Simulation summary

[BLYP] tetragonal Hg2SSe in #123 (remark: doubtful: it includes the strain energy of another functional's geometry): enthalpy of formation = -0.14 eV/atom
[PBEsol] monoclinic In5AlP4As2 in #8, +2% biaxial strain in the (001) plane (remark: doubtful: the gap is so narrow that the bands may be inverted): electron band mass = 0.03 m0
[SevenNet-0 (machine-learned potential)] rhombohedral Mg2SnGeO6 in #146: GH = 71.62 GPa, Hill-averaged Young's modulus = 185.2 GPa, stiffness matrix element C11 = 285.5 GPa, stiffness matrix element C12 = 125.2 GPa, stiffness matrix element C13 = 80.73 GPa, stiffness matrix element C33 = 220.2 GPa
[PBE+D3(BJ)] monoclinic WMo2VTeO7 in #8: enthalpy of formation = -1.68 eV/atom
[PBE] corundum-type Rh2O3, +1.5% biaxial strain in the (10-10) plane: hole conductivity effective mass (directional harmonic mean) = 2.427 m0, strain energy per atom = 4.453 meV atom⁻¹, average of the two in-plane principal stresses (tension taken as positive) = 4.487 GPa
[GFN1-xTB (tight binding)] kochkarite (PbBi4Te7), +1.6% uniaxial strain along [11-20]: strain energy per atom = 0.801 meV atom⁻¹, tension-positive uniaxial stress = 0.551 GPa
[PET-MAD-S 1.6 (machine-learned potential)] trigonal ZnCd5Te6 in #157, +1% biaxial strain in the (0001) plane: cell volume per atom = 34.4 Å^3/atom
[MACE-MPA-0 (machine-learned potential)] hexagonal BaPtCd in #187: stiffness matrix element C44 = 21.19 GPa, Poisson's ratio νH in the Hill approximation = 0.375